Crystal	Space group	System	Theory	Remark	Result
cuprite Cu2O	-	nitrogen on the oxygen site next to a hydrogen interstitial, charge 0, Cs symmetry, local vibrational mode: the 3rd highest of 5, a bend or wag of H across its bond to N	DFT (r2SCAN)	the structure may be metastable in r2SCAN	ν_harm(¹⁵N) − ν_harm(¹⁴N) for isotopic substitution of the defect N -8.7 1/cm
hexagonal Co	P63/mmc	pure shear stress on the (11-20) plane in the [0001] direction	DFT (PBEsol)	past the first instability in PBEsol	frequency of the softest non-translational phonon mode in a small supercell under 12.2% shear strain (negative values denote imaginary modes) 1.34 THz; frequency of the softest non-translational phonon mode in a small supercell under 14% shear strain (negative values denote imaginary modes) -0.49 THz
CF2CCHC(CF2)O* → CFCCHC(CF2)O* + F* on θ-CuAl2(101) (Al/Cu-terminated)	-	-	optB88-vdW//rev-vdW-DF2	not checked against measurements; the surface itself rearranges	reaction energy at infinite separation of the adsorbed species -1.62 eV
dissociation of adsorbed Zr(CH3C(CH2)CH3)I3 into adsorbed ZrI3 and adsorbed CH3C(CH2)CH3 on Al-terminated D023-ZrAl3(110)	-	-	harmonic transition-state theory on r²SCAN+rVV10//rev-vdW-DF2	the same calculation in rev-vdW-DF2 missed its lab check on barriers; only an estimate, as no saddle converged	log10 of the forward rate constant in s⁻¹ at 200 °C 2.8; log10 of the forward rate constant in s⁻¹ at 300 °C 5.0; log10 of the forward rate constant in s⁻¹ at 400 °C 6.4; base-10 logarithm of the per-site reverse rate constant in s⁻¹ at 300 °C and unit coverages 7.4